Calculated properties

Within linear response in r²SCAN, S4 Sc3 in I4/mmm is found to have an electron-phonon coupling λ of 0.26. Within r²SCAN, Ac6 P5 in C2/m is found to have a density of 6.83 g/cm³, an energy above competing phases of 15 meV/atom, a cohesive energy of 5.05 eV/atom and a states at Fermi level of 0.47 per eV per atom. Li2AgAl2 in R-3m was studied in r²SCAN, where its ratio of the second-greatest to the greatest of the three principal plasma energies equals 1, its share of sunlight that a flat surface absorbs equals 40 %, its transmittance of daylight through a film 10 nm thick equals 18 %, its plasmonic quality −ε1/ε2 at 633 nm equals 0.00, its reflectance at 633 nm equals 55 % and its contrast of the reflectance between polarisations at 633 nm equals 2 points. Cu4 O3 in I4_1/amd was studied in r²SCAN+U, where its free path beyond which half of the heat is carried at 300 K by the Boltzmann equation in r2SCAN+U equals 45.7 nm and its share of the heat-carrying phonons' scattering that is by four-phonon collisions at 300 K by the Boltzmann equation in r2SCAN+U equals 14.7 %. magnesium dodecaboride (MgB12) in Fm-3m was studied in r²SCAN, where its density equals 2.50 g/cm³, its energy above competing phases equals 90 meV/atom and its cohesive energy equals 5.86 eV/atom. In the lab, MgB12 (phase not stated) shows a density of 2.44 g/cm³ (pycnometry). Within r²SCAN, BaSbSe2F in P-1 is found to have an electronic permittivity by r2SCAN of 5.97. Within r²SCAN, from the Fermi surface, Ba3 O9 Ru2 Ta1 in P6_3/mmc is found to have a mean plasma frequency of 0.76 eV. double perovskite LiLa2TaO6 was studied in PBE0, where its calculated band gap equals 6.4 eV. Within r²SCAN+U, Ba5 Mn4 O21 Y8 in I4/m is found to have a density of 5.86 g/cm³ and an energy above competing phases of -1 meV/atom. Er4 Ge4 Na1 in Pnma was studied in r²SCAN, where its energy of formation equals -0.9 eV per atom. Within AMSET (on r²SCAN's bands), thallium gallium selenide (TlGaSe2) in I4/mcm is found to have a mobility of electrons in the photodiode of 26.8 cm²/(V s) and a mobility of holes in the photodiode of 13.0 cm²/(V s). Within r²SCAN, the (210) surface of ScNi2 in Fd-3m (no spin) is found to have a work function of 3.8 eV.